First-principles data

With HSE06, we obtain for LiGaSeS (I2_12_12_1, no. 24) a volume of 21.6 Å³ per atom.
With HSEsol, we obtain for MgGeSnS3 (P3m1, no. 156) a calculated band gap of 0.59 eV.